Compound	Case	Functional	Remark	Reactive adsorption energy from the gas (negative if exothermic) [eV]
GaMe3 adsorbed on bare monoclinic WO3(001)	coverage 0.92 per nm², reacted: split into GaC2H6 (on O) and CH3 (on O), 1 Ga-C bond opened	RPBE-D3//r2SCAN+rVV10	not checked against measurements; electrons probably enter the slab's conduction band, so it's sensitive to the cell and method; other products may be lower	-1.34
SiH2I2 adsorbed on bare Ti(0001)	coverage 0.84 per nm², reacted: split into SiH (on Ti), H (on Ti) and 2 × I (on Ti), 1 Si-H and 2 I-Si bonds opened	vdW-DF2	the same calculation in r2SCAN+rVV10 missed its lab check	-5.78
HBr adsorbed on β-Si3N4(10-10) with 4.5 NH2 and 4.5 NH per nm²	coverage 0.76 per nm², reacted: split into Br (unbound) and H (on N), 1 Br-H bond opened	ωB97M-V//r2SCAN+rVV10	not checked against measurements; other products may be lower	-1.70
WF6 on AlN(10-10) with NH2 on all top Al sites and H on all top N sites, one per site	coverage 1.08 per nm², reacted: split into WNH2F5 (with NH2 from the surface, on N) and F (on Al), 1 W-F bond opened	RPBE-D3//r2SCAN+rVV10	not checked against measurements; other products may be lower	-1.57
adsorbed SiH2Cl2 on bare Nb(110)	coverage 0.81 per nm², reacted: split into SiH (on Nb), H (on Nb) and 2 × Cl (on Nb), 1 Si-H and 2 Si-Cl bonds opened	r2SCAN+rVV10	this method missed its lab check; other products may be lower	-6.14
Hf(NMe2)4 adsorbed on GaN(10-10), with one F on each top Ga and one H on each top N	coverage 1.01 per nm², reacted: HfC8H25N4 (with H from the surface, on F)	r2SCAN+rVV10	not checked against measurements; other products may be lower	-2.41
InMe3 adsorbed on Ge(111), with one H on each top Ge atom	coverage 0.80 per nm², reacted: split into InC2H6 (on Ge) and CH4 (with H from the surface, unbound), 1 In-C bond opened	HSE06-D3//r2SCAN+rVV10	not checked against measurements; other products may be lower	-1.79
CF2 on hydroxylated α-Al2O3(1-102) (4.1 terminal OH, 4.1 bridging OH per nm²)	coverage 0.82 per nm², reacted: split into CF (on Al and O) and F (on Al), 1 C-F bond opened	RPBE-D3//r2SCAN+rVV10	not checked against measurements; other products may be lower	-3.48
TDMAHf on bare IrO2 (110)	coverage 0.83 per nm², reacted: split into HfC8H23N4 (on Ir and O) and H (on Ir), 1 C-H bond opened	vdW-DF2	the same calculation in r2SCAN+rVV10 missed its lab check; the thin slab distorts	-5.73
MeOH adsorbed on bare monoclinic ZrO2(001)	coverage 0.93 per nm², reacted: split into CH3O (on Zr) and H (on O), 1 O-H bond opened	RPBE-D3//r2SCAN+rVV10	the surface is metastable, as it has a lower form; other products may be lower	-1.83
adsorbed MoO2Cl2 on bare Ni(100)	coverage 1.04 per nm², reacted: split into MoO2Cl (on Ni) and Cl (on Ni), 1 Mo-Cl bond opened	rev-vdW-DF2	the same calculation in r2SCAN+rVV10 missed its lab check; other products may be lower	-3.35
ZnEt2 adsorbed on Pt(111), with a quarter layer of O in fcc hollows (2×2)	coverage 0.94 per nm², reacted: split into ZnC2H5 (on O and Pt) and C2H5 (on O), 1 Zn-C bond opened	r2SCAN+rVV10	not checked against measurements; other products may be lower	-3.29